- Co₃Pt₅ in P4/mmm, no. 123: HSE06 electronic density of states near the Fermi level (within about 0.2 eV) 0.356 states/eV per atom, spin polarization near the Fermi level -27.45 %, highest spin moment of any atom 2.403 Bohr magnetons